Calculated properties

According to r²SCAN+rVV10, La$_{4}$SiTeS$_{2}$ (space group P2/m, #10) has a formation energy of -1.89 eV per atom.
At the DFT (r2SCAN) level, Ta$_{4}$SiC$_{2}$P (space group P$\bar{6}$m2, #187) shows a formation energy of -0.70 eV per atom.
According to DFT (r2SCAN), Ba$_{4}$PtAs (space group I4/mcm, #140) has a formation energy of -0.86 eV per atom.
At the DFT (r2SCAN) level, Ca$_{2}$NiIr$_{3}$Si$_{4}$ (space group P$\bar{4}$m2, #115) shows a formation energy of -0.86 eV per atom.
At the DFT (r2SCAN) level, BiCu$_{2}$O$_{4}$ (space group I4$_{1}$/a, #88) shows a formation energy of -0.94 eV per atom.
At the r²SCAN+U level, Ba$_{2}$CrNpO$_{6}$ (space group Fm$\bar{3}$m, #225) shows a formation energy of -3.10 eV per atom.
According to DFT (r2SCAN), CrNiSi (space group Pnma, #62) has a formation energy of -0.42 eV per atom.
At the r²SCAN+U level, Cu$_{2}$MnPaO$_{6}$ (space group P1, #1) shows a formation energy of -2.09 eV per atom.
According to r²SCAN+rVV10, AgSbH$_{2}$Cl$_{8}$ (space group C2/m, #12) has a formation energy of -0.79 eV per atom.
According to r²SCAN+U, NiGeF6 (space group P-31c) has a formation energy of -2.54 eV per atom.
At the r²SCAN+rVV10 level, Ba$_{2}$Ag$_{3}$SnSb$_{4}$ (space group P$\bar{4}$m2, #115) shows a formation energy of -0.52 eV per atom.
At the DFT (r2SCAN) level, CuGa$_{2}$S$_{4}$ (space group P$\bar{4}$2m, #111) shows a formation energy of -0.63 eV per atom.